Simulation summary

interstitial H near the interface of Al2O3 on GaN(0001), 4.6 Å into the amorphous Al2O3 from interface 2, the N face, (000-1), of GaN against Al2O3, bonded to 1 O at charge +1, bonded to 1 Al at charge -1
functional: TASK
remark: one site in one model; shallow levels aren't counted; its depth differs with its charge
stable charge state q at EF = EV (GaN): 1 e
stable defect charge state at EF = EC of GaN: -1 e

interstitial H near the interface of SiO2 on the polar faces of GaN, 3.4 Å into the amorphous SiO2 from interface 2, the N face, (000-1), of GaN against SiO2, bonded to 1 O at charge +1, bonded to 1 Ga at charge -1
functional: HISS
remark: one site in one model; shallow levels aren't counted; includes a wider rearrangement of the stack
stable charge state q at EF = EV (GaN): 1 e
stable defect charge state at EF = EC of GaN: -1 e